Simulation summary

Calculations on a single Pt adatom at a triangular-microfacet step edge (B step) on the (0001) face of Hf with transition-state theory on PBEsol (remark: the same calculation in r2SCAN+rVV10 missed its lab check on barriers; the prefactor is assumed, and may be tenfold off) yield a frequency per pathway of exchange descent at the step edge at 25 °C of 6.7 s⁻¹, a frequency per pathway of exchange descent at the step edge at 100 °C of 1400 s⁻¹, a frequency per pathway of exchange descent at the step edge at 250 °C of 580000 s⁻¹ and a frequency per pathway of exchange descent at the step edge at 400 °C of 1.7e+07 s⁻¹.
With DD-r2SCAN, we obtain for the (Sn_Ga–F_i) defect complex in InGaZnO4 (P2/m) (ordered cation arrangement, net magnetization 1 μB (q = +1), 0 μB (q = 0)) (remark: one vibration describes it poorly; from an extrapolated curve; such values missed their lab check) a Huang–Rhys factor in charge state +1, starting from the geometry of charge state 0 of 57.
Calculations on the Cu-Ti complex formed by replacing two Al atoms with one Cu and one Ti in Al (Fm-3m) (supercell of 108 sites, pair distance 4.03 Å, ideal sites 3.99 Å apart, 4 shared host neighbours) with RPBE on rescaled r2SCAN geometries (remark: the same calculation in r2SCAN missed its lab check on indium's pairs in Cu and Ag; may not be converged with the k-mesh) yield a binding energy (positive for attraction) of 0.009 eV.
Calculations on AlN (P63mc) with Ge on 6.25% of the Al sites (3.0×10²¹ cm⁻³) (periodic array of neutral dopants, at the undoped r2SCAN lattice, no spin-orbit coupling) with LAK on r2SCAN geometries (remark: not checked against measurements; its carriers are neither clearly free nor bound) yield a conduction electron group velocity as a fraction of the undoped band's at the filling level for one electron per dopant atom, corrected for folding by the dopant superlattice of 1.01, a Bloch spectral weight of the unfolded CB where E_F would lie if each dopant donated one electron of 79 %, a Ge contribution to the conduction band at the energy reached by filling it with one electron per dopant of 28 % and a contribution of the replaced host atom to the conduction band before doping, at the Fermi level for one electron per dopant of 5.7 %.
With r2SCAN on r2SCAN+rVV10 geometries, we obtain for the reaction Si-O + NH3 → Si-NH2 + H-O of one molecule with one Si-O bond in borosilicate glass with four B to 15 Si (modelled as Si30B8O72) (mean over 3 typical bonds) (remark: barely checked against measurements; the glass is a bond-switching model; probably about 0.2 eV too low, to judge by coupled cluster on molecules; at some sites it includes the molecule's move from another atom, where it may react more easily) an activation barrier ΔE‡ referenced to the molecule's most stable precursor state at the bond of 2.06 eV.
With RPBE//r2SCAN+rVV10, we obtain for the etch step (*O)2Si(OH)2 + H2O(g) → (*O)Si(OH)3 + *OH (H2O breaking the Si-O back bond; once the site has reacted with 1 H2O) on amorphous Si2N2O with 1.7 × 10¹⁴ NH2/cm², 3.4 × 10¹⁴ OH/cm² and 3.4 × 10¹⁴ NH/cm² (initial d(Si-O) = 1.60, 1.63, 1.63, 1.63 Å at the reacting Si, 1.60 Å bond broken, cell area 1.18 nm²) (remark: r2SCAN+rVV10 missed its lab check on barriers; its edge-sharing tetrahedra may be unusually reactive; one patch of a glass that a learned potential made; one site of one small amorphous model; the surface is metastable, as it has a lower form) an activation energy E_a with respect to the adsorbed reactant state of 1.54 eV, a ΔE‡ measured from the separated reactants of 1.11 eV and an E_a,rev of 1.93 eV.
Calculations on Fe on Ge's site in rutile GeO2 (P42/mnm) (charge +1, spin 3/2, about D2h symmetry, nucleus: Ge with 6 O at 1.86 to 1.90 Å, 2.89 Å from the atom with the most spin, mean of 2 alike) with DD-PBE0 on HSE06 geometries (remark: the isotropic part lacks core polarization) yield a ⁷³Ge Fermi contact hyperfine interaction of -4.33 MHz and an anisotropic ⁷³Ge hyperfine coupling constant b (A∥ = a + 2b) of -0.31 MHz.
Calculations on the recoil ejection of H from the surface of hydrogen-terminated silicon (111) surface with one H on each topmost atom (kick 25° from the outward normal at a random open azimuth to the outermost H, which has 1 H-Si bond to the surface, 1.15 nm² cell at 0 K, single trajectory after a 3.886 eV recoil) with r2SCAN molecular dynamics yield a highest force resisting the escape of H from the surface of 2.88 eV/Å, a height gained by the hydrogen atom at the force maximum of 0.48 Å, an emission angle with respect to the normal at the moment the hydrogen escapes the surface of 52 °, a lateral KE of the ejected H as it comes clear of 0.21 eV, a slab kinetic energy as the H atom clears the surface of 0.02 eV and a maximum displacement magnitude among slab atoms when the H recoil has just cleared the surface of 0.09 Å.
With r²SCAN, we obtain for an In atom (bonded to 5 O; 3.43 Å from the defect) at two interstitial H from a split H2 (charge 0; as one H on metal and a hydroxyl; the metals nearest to either H are In at 1.9 Å, In at 2.4 Å, Ga at 2.4 Å, In at 2.5 Å and In at 2.9 Å) in amorphous In-Ga oxide (In:Ga = 3:1) (remark: such values missed their lab check, which had only other elements; a learned potential made the glass; the sign means little, as η is near 1) an indium-115 quadrupolar coupling C_Q of 128 MHz and an electric field gradient asymmetry parameter of 0.95.
With r2SCAN on r2SCAN+rVV10 geometries, we obtain for intact adsorbed HfCl4 on hydroxylated (1-102) surface of α-Al2O3 with OH coverages of 4.1 nm⁻² (terminal) and 4.1 nm⁻² (bridging) (0.82 nm⁻² coverage) (remark: a bond of the surface opens) an adsorption-induced vacuum level shift ΔE_vac (relative to the surface without adsorbate) of 1.17 eV.
Calculations on the reaction AlH2(Cp)* → AlH2* + (Cp)* on Al-terminated Ni2Al3(10-11) with harmonic transition-state theory on RPBE//rev-vdW-DF2 (remark: an adsorbate's ring lies on the surface, and has nearly left its metal; an earlier saddle may be higher; no saddle was found on the path) yield a log10 k_f(200 °C) in s⁻¹ of 13.0, a log10 k_f(300 °C) in s⁻¹ of 13.1 and a log10 k_f(400 °C) in s⁻¹ of 13.1.
With PBE0-D3(BJ)/SMD//B3LYP-D4 with no outer waters, we obtain for the reaction [TeO(OH)2(H2O)] + H4SiO4 ⇌ [Te(H3SiO4)(OH)3] + H2O in aqueous solution (ligand, in any protonation state: silicate) (remark: not checked against measurements, and ωB97M-V/SMD's mean absolute error on binding constants is 9.3 log units) a logarithm of the equilibrium constant (log_10 K) at 25 °C of 0.8.
Calculations on the reaction Ru(C2H5)Cp(CO)2* → Ru(C2H5)(CO)2* + (Cp)* on Ru(10-11) with optB88-vdW//rev-vdW-DF2 (remark: the same calculation in rev-vdW-DF2 missed its lab check; DFT didn't follow the whole path) yield an activation energy (E_a) relative to the adsorbed reactant state of 0.24 eV and a saddle-point energy with respect to the gaseous reactant of -3.04 eV.
Calculations on Ga on As's site near the interface of Al2O3 on cation-terminated In0.5Ga0.5As(001) (2.6 Å into the In0.5Ga0.5As from interface 1, the upper cation-terminated (001) face of In0.5Ga0.5As against Al2O3, at a site bonded to 2 Ga + 2 In) with HSE06 (remark: one site in one model; includes a wider rearrangement of the stack; not converged with the cell's size; its depth differs with its charge; this method missed its lab check) yield an effective correlation energy U_eff at charge state +1 of -0.67 eV and an effective correlation energy U_eff at charge state 0 of 1.30 eV.
With LAK on r2SCAN+rVV10 geometries, we obtain for Sb-substituted 2H-MoSe2 (P63/mmc, 2.08% of Se replaced, N_Sb = 6.7×10²⁰ cm⁻³) (layered bulk, neutral dopants in a periodic supercell, undoped r2SCAN+rVV10 lattice parameters, without SOC) (remark: not checked against measurements) an E_F depth below E_V (undoped host in the RBA, same hole density p) of 0.292 eV and a Fermi-level DOS of the undoped crystal in the rigid-band approximation (RBA) at the same hole density p of 3.9e+21 per eV per cm³.
Calculations on a single Pd adatom at a close-packed step of V(110) with transition-state theory on r2SCAN+rVV10 with PBEsol's prefactor (remark: this method missed its lab check on barriers) yield a hopping rate per path for step descent at 25 °C of 8.4e-12 s⁻¹, a hopping rate per path for step descent at 100 °C of 4.1e-07 s⁻¹, a hopping rate per path for step descent at 250 °C of 0.092 s⁻¹ and a hopping rate per path for step descent at 400 °C of 85 s⁻¹.
Calculations on the gas-phase dissociative ionization e⁻ + La(NH2)(OEt)2 → La(OEt)2⁺ + NH2 + 2 e⁻ with B2GP-PLYP-D3(BJ)//ωB97X-D3(BJ) (remark: not checked against measurements) yield a thermochemical threshold at 0 K of 8.55 eV.
With rev-vdW-DF2, we obtain for an ordered monolayer of the phosphonic acid C12H24F3O3P (R-PO(OH)2 → RPO3H* + ½ H2, R = 12,12,12-trifluorododecyl) on bare Au(111) (remark: this kind of calculation missed its lab check; without the herringbone reconstruction) a surface coverage that minimizes the energy per molecule (out of 3.43, 3.92 and 4.58) of 4.58 molecules/nm².
Calculations on Cl at a vacancy trap on the N sublattice of Ti2AlN (P63/mmc) (Cl neighboring 6 Ti, incl. N vacancy formation, μ_Cl from Cl2(g), μ_N from pure N) with r2SCAN+rVV10 on rescaled r2SCAN geometries (remark: not checked against measurements) yield a heat of solution without zero-point correction of 4.43 eV and an energy of dissolution (r2SCAN ZPVE included) of 4.49 eV.
Calculations on F on O's site next to Li on Be's site in wurtzite BeO (P63mc) (charge 0, atom: O with 3 Be at 1.58 to 1.59 Å and 1 Li at 1.79 Å, 1.8 Å from the defect) with PBEsol ΔSCF on r2SCAN geometries (remark: such values missed their lab check) yield an O 1s BE shift vs. pristine crystal of -0.86 eV.
With LC-ωPBE-D3(BJ)/SMD//B3LYP-D4, we obtain for the aqueous cleavage of the Si-N bond of SiF2-NH in the ring SiF2NH(SiH2NH) (a cluster model of silicon nitride) by HF2⁻ (3 further explicit waters, etchant at 1 mol/L, an alternative to the lowest path found, associative path) (remark: this method missed its lab check; ωB97M-V's Si-N barriers are far below those from measured etch rates) a Gibbs energy of activation at 25 °C taken as the largest increase from the reactants or any preceding minimum of 32.5 kJ mol⁻¹.
Calculations on gaseous Si(OH)(OtBu)2 (name: bis(tert-butoxo)(hydroxo)silicon) with G0W0@ωB97X-D3(BJ)//ωB97X-D3(BJ) (remark: not checked against measurements) yield a binding energy of occupied level 1 counted down from the HOMO, degenerate levels counted once of 7.6 eV, a binding energy of occupied level 2 counted down from the HOMO, degenerate levels counted once of 10.4 eV, a binding energy of occupied level 3 counted down from the HOMO, degenerate levels counted once of 10.7 eV, a binding energy of occupied level 4 counted down from the HOMO, degenerate levels counted once of 11.0 eV, a binding energy of occupied level 5 counted down from the HOMO, degenerate levels counted once of 11.2 eV and a binding energy of occupied level 6 counted down from the HOMO, degenerate levels counted once of 12.2 eV.
With r2SCAN+rVV10, we obtain for mono-H diamond(100)-(2×1), one H per dimer atom (lateral cell area of 1.01 nm²) a VBM of the upper half of the slab vs. vacuum of -4.39 eV and a LUMO level of the upper half of the slab relative to vacuum of -0.44 eV.
With B3LYP-D4/C-PCM, we obtain for TS1 for HF cleavage of the Si-O bond in Si(CH3)(OH)2-OSiH3, a cluster model of low-k organosilicate glass, in water (no further explicit waters, etchant at 1 mol/L, associative path; at this point: Si-F forms and H transfer) a Si–O_LG distance (LG: leaving group) of 1.650 Å, an absolute value of the imaginary frequency of 302 1/cm, a length of the forming Si–F bond of 2.223 Å and an angle of the bond being formed to the leaving-group bond of 162 °.
With PBEsol on r2SCAN geometries, we obtain for an extra Ti atom in porous organosilicate glass (SiCOH) with two methyl groups to three Si (mean over cells' lowest sites) (remark: not checked against measurements; the glass is a bond-switching model) a charge-state transition level (2+/+) referenced to the VBM of 1.90 eV and a charge-state transition level (+/0) referenced to the VBM of 3.12 eV.
Calculations on gaseous PdOBr (name: bromooxopalladium) with binary-encounter-Bethe (BEB) theory on G0W0 levels//ωB97X-D3(BJ) (remark: not checked against measurements) yield a total electron-impact ionization cross section at 100 eV of 10.9 Å², a total electron-impact ionization cross section at 200 eV of 8.91 Å², a total electron-impact ionization cross section at 500 eV of 5.39 Å² and a total electron-impact ionization cross section at 1000 eV of 3.31 Å².
Calculations on the (Hf_Si–Hf_Si) defect complex in beta-Si3N4 (charge -1, spin 1/2, about C1 symmetry, nucleus: Si with 4 N at 1.64 to 1.74 Å, 3.1 Å from the atom with the most spin) with DD-PBE0 on HSE06 geometries yield a spin density integrated over the atom's Voronoi cell of 0.014 electrons.
Calculations on Si on Hf's site next to Si on Hf's site in monoclinic HfO2 (P21/c) (net spin 0 μB at charge -2 and 1 μB at charge -3, in a metastable form at charge -2) with DD-r2SCAN (remark: a lower electronic state was found; one charge is never the lowest (negative U); the pair isn't bound at some charges; one vibration describes it poorly; from an extrapolated curve; such values missed their lab check) yield a Huang–Rhys factor in charge state -3, starting from the geometry of charge state -2 of 89.
With r²SCAN, we obtain for the point defect Ar_i in zincblende ZnSe (F-43m) an argon Bader net charge at a total defect charge of +2 of -0.04 e and an argon Bader net charge at a total defect charge of 0 of -0.12 e.
Calculations on amorphous Cu50Ta50 with one Cu atom replaced by Zr (arithmetic mean over sites) with r²SCAN (remark: this method missed its lab check; a learned potential made the glass; only 1 site gave a value; sites were chosen for an easy hop of the host's atom) yield a ΔE_a vs Cu self-diffusion, vacancy hop (barrier difference − binding) of -0.59 eV.
Calculations on F migration by the interstitial mechanism in TiB2 (P6/mmm) (at the highest saddle for diffusion within the (001) plane, F next to 2 B and 2 Ti) with r²SCAN yield a lower vibrational energy ħω of F perpendicular to the migration path (host atoms fixed) of 38 meV and an upper local-mode energy ħω_⊥ of fluorine transverse to the path (frozen host) of 86 meV.
With r2SCAN-D4//ωB97X-D3(BJ), we obtain for gaseous Co(acac)(C2H4)⁺ (quartet, cation of: (acetylacetonato)(ethylene)cobalt) a ΔE_el(quartet → doublet) of 0.30 eV.